First-principles data

With vdW-DF2, we obtain for neutral V_Al (next to 4 As) in ordered In0.5Al0.5P0.5As0.5 [Pmm2] (32-atom cell) (remark: doubtful) a net spin magnetic moment per cell of 0.927 μB.
Calculations on a (001) film of La4GeSb (about 9 Å thick (on the ordered crystal's own axes)) with DFT-PBEsol yield a workfunction of 3.55 eV.
Calculations on Sn_In in InAg3 [P63/mmc] (1 in 6) with DFT-PBEsol yield an average DOS within approximately ±0.4 eV of the Fermi level of 0.305 states/eV per atom.
With DFT-PBEsol, we obtain for Nb_U in ReUB4 [Cmmm] (1 in 4) an average DOS within approximately ±0.4 eV of the Fermi level of 0.631 states/eV per atom.
Calculations on Ir_Co in Heusler AlCo2Nb [Fm-3m] (1 in 16) with optB88-vdW (remark: doubtful: it includes the strain energy of another functional's geometry) yield a substitution energy of -0.31 eV.
With DFT-r2SCAN, we obtain for a Nb2HfGe(0 0 1) slab [Cmcm] (8.1 Å film) a surface energy σ of 2.31 J/m^2.
With rev-vdW-DF2, we obtain for a neutral Te vacancy in Ga2TeSe [P-6m2] (32-atom cell, from the pure elements) an E_form of 2.14 eV.
With HISS, we obtain for PtHfGe [P-62m] an average DOS within approximately ±0.2 eV of the Fermi level of 0.241 states/eV per atom.
With r2SCAN+rVV10, we obtain for a sheet of Hf3SnS8 [P2/m] (2 layers) a CBM effective mass of 0.33 m₀.
Calculations on the (100) surface of Cs2CuAuCl6 [I4/mmm] (14.2 Å film) with DFT-HSE06 yield a mean nearest-neighbor separation of 2.529 angstrom, a slab thickness between the outermost nuclei of 14.52 angstrom and a minimum distance between any two atoms of 2.126 angstrom.
With optB88-vdW, we obtain for Zr_Sc in ScGe2 (scandium digermanide) [C2/c] (1 in 10) an average DOS within approximately ±0.4 eV of the Fermi level of 0.396 states/eV per atom.
With r2SCAN-L, we obtain for an In2RhIr(1 1 0) slab [Fm-3m] (6.8 Å film) (remark: doubtful) an average DOS within approximately ±0.2 eV of the Fermi level of 0.600 states/eV per atom.
With DFT-HSE06, we obtain for a Fe3V2Ta(1 1 0) slab [P4/mmm] (9.9 Å film) an average DOS within approximately ±0.2 eV of the Fermi level of 0.419 states/eV per atom.
Calculations on Nb3Ta4 [P6/mmm] with DFT-HSE06 yield an average DOS within approximately ±0.4 eV of the Fermi level of 0.704 states/eV per atom.
With MACE-MPA-0 (machine-learned potential), we obtain for S_O (next to 2 Al and 1 Ru) in AlRuO4 [P21/c] (1 in 24) a substitution energy of 3.07 eV.
Calculations on the (11-20) surface of MgZn2N2 [P-3m1] (9.9 Å film) with DFT-HSE06 yield an E_vac − E_VBM of 4.90 eV.
With DFT (LDA), we obtain for the (010) surface of BaSr4O5 [C2/m] (7.3 Å film) an E_vac − E_VBM of 2.69 eV.
Calculations on an Al3Ru4Mo(1 0 0) slab [I4/mmm] (4.2 Å film) with HISS yield a theoretical electronic band gap of 0.00 eV.
With HSE06+D3(BJ), we obtain for ordered Zr0.6Ti0.4S2 [P-1] a theoretical largest energy gap near the Fermi level of 1.229 eV and a theoretical energy separation between the highest filled and lowest empty states of 1.229 eV.
With DFT-r2SCAN, we obtain for a Bi3AsS3(0 1 0) slab [P21/m] (10.3 Å film) an E_vac − E_VBM of 4.77 eV.
With DFT-HSE06, we obtain for Ga substituting for N in pyrite-type GeN2 [Pa-3] (1 in 16) a theoretical largest energy gap near the Fermi level of 1.054 eV and a theoretical energy separation between the highest filled and lowest empty states of 0.000 eV.
Calculations on Pb_Sn in SnZnFeO4 [Imma] (1 in 4) with DFT-PBEsol yield an average DOS within approximately ±0.4 eV of the Fermi level of 0.292 states/eV per atom, a spin polarisation in the vicinity of the Fermi level of -89.95 %, a net spin magnetic moment per cell of 18 μB and a maximum site-projected spin moment of 3.642 μB.
Calculations on Sr4Mg4GaSiSn2 [Pm] with DFT-r2SCAN yield a mean Si–neighbor distance (4 nearest neighbors) of 2.842 angstrom and a mean Ga–neighbor distance (4 nearest neighbors) of 2.882 angstrom.
With r2SCAN+SOC, we obtain for the (100) surface of LaSnSe [I4/mmm] (4.2 Å film) (remark: doubtful: it includes the strain energy of another functional's geometry) a surface energy σ of 0.69 J/m^2.